Calculated properties

Compound; Space group; System; Theory; Remark; Result
Nd-substituted polar orthorhombic ZrO2 with Nd on 6.25% of cation sites and 1.56% of the O sites vacant to compensate it; -; (111) layer biaxially strained by +2%, one Zr30Nd2O63 quasirandom cell, no configurational averaging; r2SCAN+rVV10; -; "cell volume per cation 35.20 Å^3; ⟨δ_polar⟩ of the anions from fluorite sites 0.246 angstrom; in-plane film stress, averaged over the two in-plane directions (tensile > 0) 5.7 GPa"
B2Ti; P6/mmm; vacancy-mediated migration of Zn, Ti-site substitutional–vacancy pair, vacancy also on the Ti site; r²SCAN; "this method missed its lab check; may not be converged with the cell's size; an upper bound"; diffusion activation energy at constant vacancy concentration 5.17 eV
an extra F atom in amorphous W2C; -; in one cell, at the highest saddle of the easiest endless path, with nearby atoms W 2.05, W 2.05, W 2.06 Å away, without zero-point energy; r²SCAN; "not checked against measurements; a most stable site has a host atom moved to another place, and a lower one may have been missed; an unconverged hop may be higher; for H in metallic glasses such barriers are mostly above the measured ones; a learned potential made the glass"; Ea for diffusion 2.87 eV
acid hydrolysis of the Ga–O bond in the Ga2O3 cluster model Ga(OH)2(H2O)-OGa(OH)2(H2O) by aqueous H3O⁺; -; microsolvated by 3 additional H2O, c(etchant) = 1 mol/L, bond hydrolysis; PBE0-D3(BJ)/SMD//B3LYP-D4; "this method missed its lab check; the change with temperature is unreliable; the metal has fewer neighbors than in many solids, so may react far more easily than its film; the metal may hold too few waters; ωB97M-V's barriers on metals are below measured ones; forms with a further bridge, which can be much lower, were left out"; "per-bond log10 TST rate (rate in s⁻¹) for 1 M etchant at T = 80 °C 7.8; per-bond log10 TST rate (rate in s⁻¹) for 1 M etchant at T = 160 °C 6.4"
cuprite Cu2O; -; substitutional Cl impurity at the O site, total magnetic moment 1 μB for q = 0 and 0 μB for q = -1, metastable configuration at q = -1; DD-r2SCAN; "it has rearranged away from the named sites; one charge is never the lowest (negative U); such values missed their lab check"; "reorganisation energy λ for q = 0, starting at the q = -1 equilibrium geometry 0.28 eV; Huang–Rhys factor on the q = 0 potential energy surface, starting from the q = -1 structure 22; energy of the effective phonon mode at charge 0, 1D configuration coordinate for the 0/-1 transition 11 meV; reorganisation energy λ for q = -1, starting at the q = 0 equilibrium geometry 0.24 eV; Huang–Rhys factor on the q = -1 potential energy surface, starting from the q = 0 structure 23; energy of the effective phonon mode at charge -1, 1D configuration coordinate for the 0/-1 transition 9 meV"
bare θ-TaN(0001), ending in Ta; -; ordered monolayer of the amine C12H27N (R-NH2 → RNH2*, R = dodecyl), packing density 5.38 molecules/nm², 2 per supercell; r2SCAN+rVV10 on rev-vdW-DF2 geometries; "this kind of calculation missed its lab check; such changes were mostly too negative"; change in work function after coating (Δφ) -3.32 eV
reaction Ir(acac)(CO)2* + O* → Ir(CO)2* + CH3C(O)2CHC(CH3)O* on Ir(100); -; acac: acetylacetonate; rev-vdW-DF2; this method puts whole depositions too far uphill; reaction energy with each species adsorbed separately -0.25 eV
O2 on the hfac-covered Ru(0001) surface (1.3 hfac nm⁻²); -; 1.59 nm² cell, hfac: hexafluoroacetylacetonate; r2SCAN+rVV10//rev-vdW-DF2; "the same calculation in rev-vdW-DF2 missed its lab check on clean surfaces; an adsorbed state may be short-lived; it may split as it lands"; adsorption energy ΔE_ads (exothermic negative) -2.18 eV
monoclinic ZrO2; P21/c; Sc on Zr's site next to interstitial H, charge +1, spin 1/2, about C1 symmetry, nucleus: O with 1 H at 1.85 Å, 2 Zr at 2.07 to 2.20 Å and 1 Sc at 2.11 Å, 2.68 Å from the atom with the most spin; r2SCAN on HSE06 geometries; a lower, rearranged state exists; "CQ(¹⁷O) -1.55 MHz; spin-up minus spin-down electron count in the atom's Voronoi cell 0.104 electrons"
Si vacancy with added H near the interface of SiO2 on 4H-SiC(11-20); -; Δz = 2.3 Å into 4H-SiC from interface 1; HSE; "one site in one model; not checked against measurements"; "detachment energy of hydrogen as a free atom, with the charge state staying at -2 4.32 eV; detachment energy of hydrogen as a free atom, with the charge state staying at -3 4.37 eV; hydrogen binding energy referenced to the isolated atom in the n-type limit (Fermi energy at the CBM of 4H-SiC, positive if favorable) 4.37 eV"
the second transition state in the aqueous cleavage of the Si-O bond of SiH2(SiH3)-OH (a cluster model of silicon) by OH⁻; -; "3 further explicit waters, etchant at 1 mol/L, associative path; at this point: Si-O breaks"; ωB97M-V/SMD//B3LYP-D4; -; "WBI(Si–O_leaving) 0.16; IAO partial charge of the central Si 0.87 e; IAO atomic charge on the departing O atom -0.91 e"
the reaction SiH3N(CH3)2* → N(CH3)2* + SiH3* on Si-terminated CoSi2(111) precovered with 2.7 Me-amd per nm²; -; 1.49 nm² cell, Me-amd: N,N'-dimethylacetamidinate; harmonic transition-state theory on RPBE//rev-vdW-DF2; "an adsorbed state may be short-lived; the layer has a lower arrangement that the search missed; the layer rearranges into a higher form than its reference, and a lower one may exist; only an estimate, as no saddle converged; may be too fast, as any rise to the separated fragments isn't counted; the reactant is unbound in this method, so this means little"; "log10 kf(200 °C) in s⁻¹ -14.7; log10 kf(300 °C) in s⁻¹ -10.3; log10 kf(400 °C) in s⁻¹ -7.3"
sublimation Zn4(C5H9O)4(Et)4(s) → Zn4(C5H9O)4(Et)4(g) (C5H9O has SMILES [O-]CC1CCC1); -; I41/a molecular crystal with 2 formula units in the primitive unit cell; rev-vdW-DF2; "this method missed its lab check on differences between like compounds; this functional's sublimation energies depend on the pseudopotentials"; "static-lattice sublimation energy 197.2 kJ mol⁻¹; Δ_subH at 298 K 193.7 kJ mol⁻¹; E_coh (relative to isolated molecules at the in-crystal geometry) 217.5 kJ mol⁻¹; ΔE_relax (isolated molecule, crystal geometry → optimized geometry) -20.3 kJ mol⁻¹"
O4SnZn2; P4122; substitutional Se impurity at the O site, Wyckoff site 8d, coordinated by 3 Zn and 1 Sn at an average distance of 2.04 Å; G0W0 from r2SCAN + r2SCAN relaxation energies; "the host's gap may be too narrow; not converged with the cell's size; not checked against measurements"; "(+1/+2) level relative to the valence band maximum 1.46 eV; (0/+1) level relative to the valence band maximum 1.53 eV"
a-Si3N4 with 4.3 NH2/nm² and 4.3 NH/nm²; -; etch step (*N)3Si(NH2) + HF(g) + NH3(g) → (*N)3SiF + NH3(g) + NH3(g) (HF replacing NH2, with NH3 as the proton's relay), Si site, reactant r(Si-N) = 1.72, 1.75, 1.77, 1.77 Å, rupture of the 1.72 Å bond, A_cell = 1.16 nm²; RPBE//r2SCAN+rVV10; "not checked against measurements; one patch of a glass that a learned potential made; one site of one small amorphous model; the surface is metastable, as it has a lower form"; energy of co-adsorption of both molecules prior to reaction (exothermic negative) -0.74 eV
Si-O bond breaking by OH⁻(aq) in SiO2 modeled as a Si(OSiH3)(OH)2-OSiH3 cluster; -; plus 2 explicit H2O, etchant conc. 1 M, proceeding associatively; ωB97M-V/SMD//B3LYP-D4; this method missed its lab check; "activation free energy at 25 °C (largest rise from the reactants or any earlier minimum) 53.5 kJ mol⁻¹; per-bond log10 TST rate (rate in s⁻¹) for 1 M etchant at T = 25 °C 3.4; Eyring log(k2/M⁻¹ s⁻¹) per bond at 25 °C and infinite dilution 8.1"
rhombohedral perovskite AlLaO3; -; substitutional vanadium impurity at the Al site, spin magnetic moments of 2 and 3 μB in charge states 0 and -1, respectively; HISS; such values missed their lab check; "reorganisation energy λ for q = 0, starting at the q = -1 equilibrium geometry 1.11 eV; Huang–Rhys factor on the q = 0 potential energy surface, starting from the q = -1 structure 21; energy of the effective phonon mode at charge 0, 1D configuration coordinate for the 0/-1 transition 46 meV; reorganisation energy λ for q = -1, starting at the q = 0 equilibrium geometry 1.08 eV; Huang–Rhys factor on the q = -1 potential energy surface, starting from the q = 0 structure 21; energy of the effective phonon mode at charge -1, 1D configuration coordinate for the 0/-1 transition 45 meV"
F-43m GaAs containing 6.9×10²⁰ cm⁻³ of P_As defects (3.12% of As sites); -; neutral dopants arranged periodically, fixed undoped r2SCAN cell, without spin-orbit interaction; LAK on r2SCAN geometries; not checked against measurements; number of free carriers per dopant atom in the host bands 0.00
shorted metal-ferroelectric-metal structure of Pca2_1 Hf0.5Zr0.5O2(111) with Ru(0001) as top and bottom electrodes; -; 6 cation planes thick, ordered alloy, hcp Ru strained to fit the film, abrupt single-domain model, polarization counted from cubic fluorite, polarized from bottom to top, with one O vacancy just under cation plane 6 from the bottom (by its place in the cubic fluorite), on a site that is fourfold in the bulk, one per 45 Å², neutral cell, planes counted from the interface that the polarization points away from; r2SCAN+rVV10; "not checked against measurements; the vacancy moved to another sort of site, and these values are for that one"; "band shift due to the defect at cation plane 1, relative to EF 0.01 eV; band shift due to the defect at cation plane 2, relative to EF 0.04 eV; band shift due to the defect at cation plane 3, relative to EF 0.06 eV; band shift due to the defect at cation plane 4, relative to EF 0.08 eV; band shift due to the defect at cation plane 5, relative to EF 0.03 eV; band shift due to the defect at cation plane 6, relative to EF 0.12 eV"
amorphous ternary oxide containing indium and zinc in a mole ratio of 2 to 1; -; "In atom (bonded to 6 O; 3.71 Å from the defect) at interstitial H (charge +1; as a hydroxyl; nearest metals Zn at 2.4 Å, In at 2.8 Å, In at 2.8 Å, In at 2.9 Å and In at 3.2 Å)"; HSE06 on r2SCAN geometries; "such values missed their lab check, which had only other elements; a learned potential made the glass"; C_Q(¹¹⁵In) 211 MHz
gaseous InF3(SMe2); -; name: (dimethyl sulfide)trifluoroindium; G0W0@ωB97X-D3(BJ)//ωB97X-D3(BJ); not checked against measurements; "EB of occupied level 2 (numbered from the HOMO, degenerate levels grouped) 13.0 eV; EB of occupied level 3 (numbered from the HOMO, degenerate levels grouped) 13.2 eV; EB of occupied level 4 (numbered from the HOMO, degenerate levels grouped) 13.3 eV; EB of occupied level 5 (numbered from the HOMO, degenerate levels grouped) 13.8 eV; EB of occupied level 6 (numbered from the HOMO, degenerate levels grouped) 14.1 eV; EB of occupied level 7 (numbered from the HOMO, degenerate levels grouped) 14.5 eV"
amorphous ternary oxide containing indium and gallium in a mole ratio of 1 to 2; -; In atom (bonded to 5 O at 2.05 to 2.32 Å), defect-free quenched configuration #5; r²SCAN; "such values missed their lab check, which had only other elements; a learned potential made the glass"; "C_Q(¹¹⁵In) -287 MHz; asymmetry ηQ of the quadrupole coupling tensor 0.76"
amorphous phase of In-Ga-Zn-O with 4:1:1 cation stoichiometry; -; "Zn atom (bonded to 4 O; 3.41 Å from the defect) at an O vacancy holding two H (charge 0; as two H on metals; the missing O was bonded to 4 In; nearest metals In at 2.1 Å, In at 2.2 Å, In at 2.3 Å, In at 2.4 Å and Ga at 3.2 Å)"; HSE06 on r2SCAN geometries; "such values missed their lab check; a learned potential made the glass; the sign means little, as η is near 1"; ⁶⁷Zn quadrupolar coupling constant C_Q 13.0 MHz
yttrium and molybdenum co-doped ZrO2, monoclinic P21/c polymorph, 6.25% and 3.12% of cation sites respectively; -; zero external stress, random alloy modelled by one Zr29Y2MoO64 SQS; r2SCAN+rVV10; not checked against measurements; "bulk modulus K (VRH) 157 GPa; polycrystalline shear modulus in the Hill approximation 89 GPa"